crystal	symmetry	method	result
Na2SrCdSb2	Pmc2_1	GGA-PBE	theoretical band gap 0.3 eV
BaNiSnTe4	I-4	GGA-PBE	density 6.117 g/cm³; mean distance to the nearest neighbour 2.750 Å; lattice constant a 9.086 Å; lattice constant c 5.426 Å; mean distance from the Ni site to its 4 nearest neighbours 2.562 Å